DFT (PBEsol) predicts that the band of the antisymmetric N-H stretch of NH2 bonded to Si (one mode per cell) at the reacting site after the step N-H* + HfCl4 → N-HfCl3* + HCl on β-Si3N4(0001) with 6.0 NH2 and 6.0 NH per nm² (1.5 nm² cell) (remark: the product may have lower forms) has an average length of the bonds undergoing the stretching vibration of 1.019 Å.
DFT (PBEsol) predicts that the band of the C-C stretch of CH3 bonded to C (mixed with the rock of CH3 bonded to C; the 3rd highest in wavenumber of 3 such; one mode per cell) at the reacting site after the step O-H* + Hf(NEtMe)4 → O-Hf(NEtMe)3* + HNEtMe on Ge(100)-(2×1), with one OH and one H on each dimer, and every OH on the same side of the row (1.3 nm² cell) (remark: the product may have lower forms) has an average length of the bonds undergoing the stretching vibration of 1.517 Å.